Within rev-vdW-DF2, the conversion of adsorbed Rh(CH2CHCHCH2) and adsorbed oxygen into adsorbed Rh(CH2CHCCH2) and adsorbed OH on Rh(211) is found to have a C-H distance in the transition state (breaking bond) of 1.46 Å, a H-O distance in the transition state (forming bond) of 1.18 Å, a magnitude of the transition state's imaginary frequency (rigid slab) of 1317 cm-1, a net Bader charge on the adsorbate in the transition state of -0.66 e and a zero-point correction to the forward barrier of -0.20 eV.

the conversion of adsorbed CHICO and adsorbed oxygen into adsorbed CICO and adsorbed OH on Ru(0001) was studied in rev-vdW-DF2 (remark: further bonds break past the saddle), where its C-H distance in the transition state (breaking bond) equals 1.47 Å, its H-O distance in the transition state (forming bond) equals 1.17 Å, its magnitude of the transition state's imaginary frequency (rigid slab) equals 1133 cm-1, its net Bader charge on the adsorbate in the transition state equals -1.32 e and its zero-point correction to the forward barrier equals -0.16 eV.

Within rev-vdW-DF2, the conversion of adsorbed CH2CH and adsorbed oxygen into adsorbed CH2C and adsorbed OH on Mo(111) is found to have a C-H distance in the transition state (breaking bond) of 1.37 Å, a H-O distance in the transition state (forming bond) of 1.32 Å, a magnitude of the transition state's imaginary frequency (rigid slab) of 1363 cm-1, a net Bader charge on the adsorbate in the transition state of -1.87 e and a zero-point correction to the forward barrier of -0.14 eV.

Within rev-vdW-DF2, CH3CH2CH2CH3(ads) → CH3CH2CH2CH2(ads) + H(ads) on the Co(0001) surface is found to have a C-H distance in the transition state (breaking bond) of 1.63 Å, a magnitude of the transition state's imaginary frequency (rigid slab) of 856 cm-1, a net Bader charge on the adsorbate in the transition state of -0.22 e and a zero-point correction to the forward barrier of -0.16 eV.

conversion of surface-bound cyclo[C(CH)CHCHCHCH] to cyclo[C(C)CHCHCHCH] by O adatoms, with OH* as co-product, on Ir(211) was studied in rev-vdW-DF2, where its C-H distance in the transition state (breaking bond) equals 1.45 Å, its H-O distance in the transition state (forming bond) equals 1.22 Å, its magnitude of the transition state's imaginary frequency (rigid slab) equals 1525 cm-1, its net Bader charge on the adsorbate in the transition state equals -0.97 e and its zero-point correction to the forward barrier equals -0.17 eV.

Within rev-vdW-DF2, cyclo[CH2CH2CHCHCH]* → CpH* + H* on Pt(111) is found to have a C-H distance in the transition state (breaking bond) of 1.41 Å, a magnitude of the transition state's imaginary frequency (rigid slab) of 810 cm-1, a net Bader charge on the adsorbate in the transition state of 0.20 e and a zero-point correction to the forward barrier of -0.18 eV.

the reaction CH2C(O)CH2O* → CH2C(O)CHO* + H* on Cu(111) was studied in rev-vdW-DF2, where its C-H distance in the transition state (breaking bond) equals 1.63 Å, its magnitude of the transition state's imaginary frequency (rigid slab) equals 818 cm-1, its net Bader charge on the adsorbate in the transition state equals -1.02 e and its zero-point correction to the forward barrier equals -0.20 eV.

Within rev-vdW-DF2, the reaction CH3NH* → CH2NH* + H* on W(110) is found to have a C-H distance in the transition state (breaking bond) of 1.50 Å, a magnitude of the transition state's imaginary frequency (rigid slab) of 1091 cm-1, a net Bader charge on the adsorbate in the transition state of -0.79 e and a zero-point correction to the forward barrier of -0.16 eV.

the reaction CH3C* → CH2C* + H* on N/Ti-terminated TiN(100) was studied in rev-vdW-DF2 (remark: the saddle has no imaginary mode on a rigid slab), where its C-H distance in the transition state (breaking bond) equals 1.94 Å, its net Bader charge on the adsorbate in the transition state equals -0.49 e and its zero-point correction to the forward barrier equals -0.12 eV.

Within rev-vdW-DF2, the reaction Co(EtCp)* → Co(cyclo[C(CHCH3)CHCHCHCH])* + H* on Si-terminated CoSi2(111) is found to have a C-H distance in the transition state (breaking bond) of 1.67 Å, a magnitude of the transition state's imaginary frequency (rigid slab) of 936 cm-1, a net Bader charge on the adsorbate in the transition state of -0.11 e and a zero-point correction to the forward barrier of -0.21 eV.

loss of one H atom from adsorbed CH3CH2CH2CH to the surface, forming CH3CH2CH2C* and H*, on Si-terminated WSi2(112) in the tetragonal phase was studied in rev-vdW-DF2, where its C-H distance in the transition state (breaking bond) equals 1.63 Å, its magnitude of the transition state's imaginary frequency (rigid slab) equals 790 cm-1, its net Bader charge on the adsorbate in the transition state equals -1.57 e and its zero-point correction to the forward barrier equals -0.15 eV.

the reaction Co(Cp)* → Co(cyclo[CCHCHCHCH])* + H* on Co/Si-terminated CoSi(100) precovered with 13.7 Si per nm² (slab cell with a surface area of 1.17 nm²) was studied in rev-vdW-DF2 (remark: the surface itself rearranges), where its C-H distance in the transition state (breaking bond) equals 1.49 Å, its magnitude of the transition state's imaginary frequency (rigid slab) equals 1132 cm-1, its net Bader charge on the adsorbate in the transition state equals -0.98 e and its zero-point correction to the forward barrier equals -0.19 eV.

Within rev-vdW-DF2, the reaction cyclo[CH(CH2CH3)CH2CH2CH2CH2]* → cyclo[C(CH2CH3)CH2CH2CH2CH2]* + H* on Al/Ni-terminated NiAl(110) (remark: the barrier may be too low, as DFT didn't follow the whole path) is found to have a C-H distance in the transition state (breaking bond) of 2.35 Å, a magnitude of the transition state's imaginary frequency (rigid slab) of 43 cm-1, a net Bader charge on the adsorbate in the transition state of -0.26 e and a zero-point correction to the forward barrier of -0.26 eV.

Within rev-vdW-DF2, the reaction Me-amd* → CH3NC(CH3)NCH2* + H* on Ni-terminated δ-Ni2Si(100) (axes b < a < c) (Me-amd: N,N'-dimethylacetamidinate) is found to have a C-H distance in the transition state (breaking bond) of 1.55 Å, a magnitude of the transition state's imaginary frequency (rigid slab) of 925 cm-1, a net Bader charge on the adsorbate in the transition state of -0.78 e and a zero-point correction to the forward barrier of -0.16 eV.

loss of one H atom from adsorbed CH3CH2CH to the surface, forming CH3CH2C* and H*, on Si-terminated MoSi2(112) in the tetragonal phase was studied in rev-vdW-DF2, where its C-H distance in the transition state (breaking bond) equals 1.66 Å, its magnitude of the transition state's imaginary frequency (rigid slab) equals 844 cm-1, its net Bader charge on the adsorbate in the transition state equals -1.58 e and its zero-point correction to the forward barrier equals -0.15 eV.

Within rev-vdW-DF2, the surface reaction HCN(ads) → CN(ads) + H(ads) on C49-TiSi2(021) with Si termination (lattice parameters a < c < b) is found to have a C-H distance in the transition state (breaking bond) of 1.59 Å, a magnitude of the transition state's imaginary frequency (rigid slab) of 917 cm-1, a net Bader charge on the adsorbate in the transition state of -2.25 e and a zero-point correction to the forward barrier of -0.16 eV.